Simulation summary

orthorhombic Ag1 Li1 Zn14 in Amm2
functional: DFT-r2SCAN
shear modulus μ: 30 GPa
Young's modulus E: 79 GPa

Ti3ZnGa6Al2 in P4/mmm
functional: DFT-r2SCAN
shear modulus μ: 61 GPa
Young's modulus E: 155 GPa

rhombohedral Fe6 Re5 W2 in R-3m
functional: DFT-r2SCAN
shear modulus μ: 104 GPa
Young's modulus E: 272 GPa

Mg2BN2F in P-6m2
functional: r2SCAN+rVV10
shear modulus μ: 29 GPa
Young's modulus E: 79 GPa

orthorhombic Co2 Fe1 Si3 in Cmmm
functional: DFT-r2SCAN
shear modulus μ: 89 GPa
Young's modulus E: 238 GPa

Ba3Ir2O9 in P63/mmc
functional: DFT-r2SCAN
shear modulus μ: 31 GPa
Young's modulus E: 82 GPa

rhombohedral Co1 La2 Li1 O6 in R-3
functional: r2SCAN+U
shear modulus μ: 57 GPa
Young's modulus E: 149 GPa

AlAsO4 in Cmmm
functional: DFT-r2SCAN
shear modulus μ: 160 GPa
Young's modulus E: 391 GPa